First-principles data

amorphous gallium zinc oxide with an atomic Ga:Zn ratio of 5:1, Ga atom (neighbours O at 1.84, 1.93, 1.93, 1.94 and 2.15 Å; nearest metal Ga at 2.87 Å; 2.54 Å from the defect) at interstitial H (charge 0; as H on metal; nearest metals Zn at 1.8 Å, Zn at 2.3 Å, Ga at 2.5 Å, Ga at 2.9 Å and Ga at 3.1 Å)
functional: LAK on r2SCAN geometries
remark: a learned potential made the glass; the isotropic part lacks core polarization; this form is never the stable one in HSE06
⁶⁹Ga Fermi-contact hyperfine constant: -29.2 MHz
smallest-magnitude principal component of the ⁶⁹Ga HFC tensor: -28.3 MHz
principal ⁶⁹Ga hyperfine coupling constant of intermediate magnitude: -29.1 MHz
principal ⁶⁹Ga HFCC (largest in magnitude): -30.1 MHz

monoclinic HfO2 (P2_1/c, No. 14), Rh interstitial (Rh_{i}), total magnetic moment 1 μB for q = +4 and 0 μB for q = +3
functional: r²SCAN
remark: an unsure charge correction; one charge would lose its carrier to a band; the host also self-traps holes; from an extrapolated curve; such barriers missed their lab check, and real ones can be far lower
hole capture barrier from Marcus theory (initial charge state +3): 0.28 eV